| crystal | symmetry | system | method | remark | result |
|---|---|---|---|---|---|
| LiCu4PAs2 | P4/mmm, #123 | - | DFT-PBEsol | - | average DOS within approximately ±0.2 eV of the Fermi level 0.520 states/eV per atom |
| Ga2NP | P-6m2, #187 | - | RPBE | doubtful | average DOS within approximately ±0.2 eV of the Fermi level 0.070 states/eV per atom |
| MnCoPd3Pt3 | Pmm2 | - | DFT (r2SCAN) | - | average DOS within approximately ±0.2 eV of the Fermi level 0.726 states/eV per atom; spin polarization around the Fermi energy -21.35 %; maximum atom-resolved spin moment 4.108 μ_B |
| Sr2Hf2SiCl5 | Immm, #71 | - | DFT-PBEsol | doubtful | average DOS within approximately ±0.2 eV of the Fermi level 0.239 states/eV per atom |
| CrMoN2 | P3m1, #156 | at the lattice parameters of WMoN2 | DFT-PBE | - | average DOS within approximately ±0.2 eV of the Fermi level 0.334 states/eV per atom; spin polarization around the Fermi energy 13.57 %; maximum atom-resolved spin moment 2.251 μ_B |
| CeLaSb2Te2 | P4mm | -0.5% uniaxial strain along [100] | DFT-PBEsol | doubtful | average DOS within approximately ±0.2 eV of the Fermi level 1.036 states/eV per atom; spin polarization around the Fermi energy 71.80 % |
| AgGaSSe | P3m1, #156 | at the lattice parameters of InGaSSe | r²SCAN+rVV10 | - | average DOS within approximately ±0.2 eV of the Fermi level 0.376 states/eV per atom |
| CsCl-type IrAl | - | - | DFT-PBE | - | average DOS within approximately ±0.2 eV of the Fermi level 0.248 states/eV per atom; shear modulus (VRH average) 91.50 GPa; polycrystalline Young's modulus (Hill) 242.6 GPa; C11 306.7 GPa; C12 194.2 GPa; C44 126.8 GPa |